DFT results

According to GFN1-xTB (tight binding), In2Ga3AlN6 (indium gallium aluminum nitride) in P3m1 has a compression modulus of 90 GPa.